First-principles data

Cu substituting for Sc at the Σ3 (112)[1-10] symmetric tilt grain boundary in L12 Al3Sc, most stable site, one solute atom per 1.64 nm² by DFT-r2SCAN -> d_min(Cu-Al) at the Cu solute 2.66 Å, d_min(Cu-Sc) at the Cu solute 2.91 Å, Bader charge on the Cu solute atom -0.91 e, Voronoi cell volume of the Cu solute 17.8 Å^3
Cu substituting for Ir at the Σ5 (310)[001] symmetric tilt grain boundary in CsCl-type IrAl, most stable site, one solute atom per 0.85 nm² by DFT-r2SCAN -> d_min(Cu-Al) at the Cu solute 2.48 Å, d_min(Cu-Ir) at the Cu solute 2.54 Å, Bader charge on the Cu solute atom -0.48 e, Voronoi cell volume of the Cu solute 14.3 Å^3